solid Cu2(iPr-amd)2, molecular solid, C2/c, 4 f.u. per primitive cell by rev-vdW-DF2 => mean Cu-N bond length 1.879 Å, mean bridged Cu-Cu distance 2.419 Å, closest intermolecular C···H contact 2.73 Å, shortest nonbonded H...H distance between molecules 2.21 Å, shortest nonbonded C...C distance between molecules 3.39 Å, closest intermolecular Cu···C contact 3.66 Å
solid Cu2(C11H23N2O)2 (C11H23N2O has SMILES CC(C)N=C([N-]C(C)C)OC(C)(C)C), molecular solid, Pbca (No. 61), 4 formula units per unit cell by rev-vdW-DF2 => mean Cu-N bond length 1.877 Å, mean bridged Cu-Cu distance 2.420 Å, closest intermolecular C···H contact 2.78 Å, shortest nonbonded H...H distance between molecules 2.25 Å, closest intermolecular N···H contact 2.84 Å, closest intermolecular Cu···C contact 3.80 Å
solid Cu(C9H15N2)2 (C9H15N2 has SMILES CCN=C(C)C=C1CCC[N-]1), molecular crystal, space group C2/c, 2 formula units per primitive cell by rev-vdW-DF2 => mean Cu-N bond length 1.964 Å, closest intermolecular C···H contact 2.64 Å, closest intermolecular N···H contact 2.72 Å, shortest nonbonded H...H distance between molecules 2.28 Å, closest intermolecular Cu···C contact 3.98 Å
solid Cu3(C5ClF6N2)3 (C5ClF6N2 has SMILES FC(F)(F)c1n[n-]c(C(F)(F)F)c1Cl), molecular crystal, P1̄, Z = 2 (primitive cell), ordered model of the disordered structure by rev-vdW-DF2 => mean Cu-N bond length 1.856 Å, closest intermolecular F···C contact 2.96 Å, shortest nonbonded Cl...Cl distance between molecules 3.39 Å, shortest nonbonded F...F distance between molecules 2.76 Å, closest intermolecular Cu···F contact 3.07 Å